{"formula": "NiTa5", "sg": "C2/m, monoclinic", "xc": "DFT (r2SCAN)", "theoretical band gap with SOC [eV]": 0.00}
{"formula": "SnCuSr", "sg": "P-6m2, hexagonal", "xc": "DFT (r2SCAN)", "theoretical band gap with SOC [eV]": 0.00}
{"formula": "SnPt2LaSb", "sg": "P4/nmm, tetragonal", "xc": "hybrid DFT (HSE06)", "theoretical band gap with SOC [eV]": 0.00}
{"formula": "Y3BiSb2", "sg": "Immm", "xc": "hybrid DFT (HSE06)", "theoretical band gap with SOC [eV]": 0.00}
{"formula": "Ga8Ir3Lu3", "sg": "Immm, orthorhombic", "xc": "DFT (r2SCAN)", "theoretical band gap with SOC [eV]": 0.00}
{"formula": "Zn5Pt5Y2", "sg": "Pmmm, orthorhombic", "xc": "DFT (r2SCAN)", "theoretical band gap with SOC [eV]": 0.00}
{"formula": "GaCd2Pt", "sg": "P63/mmc, hexagonal", "xc": "DFT (r2SCAN)", "theoretical band gap with SOC [eV]": 0.00}
{"formula": "Ca2Rh3IrP4", "sg": "P-4m2", "xc": "hybrid DFT (HSE06)", "theoretical band gap with SOC [eV]": 0.00}
{"formula": "Tl2Pd3Sr", "sg": "P6/mmm, hexagonal", "xc": "DFT (r2SCAN)", "theoretical band gap with SOC [eV]": 0.00}
{"formula": "DySm3Tl4S8", "sg": "R-3m, rhombohedral", "xc": "hybrid DFT (HSE06)", "remark": "4f levels left out", "theoretical band gap with SOC [eV]": 2.13}
{"formula": "In3Ir2RhMg3", "sg": "P-62m, hexagonal", "xc": "DFT (r2SCAN)", "theoretical band gap with SOC [eV]": 0.00}
{"formula": "BaIrGeBi", "sg": "P4/nmm, tetragonal", "xc": "hybrid DFT (HSE06)", "theoretical band gap with SOC [eV]": 0.00}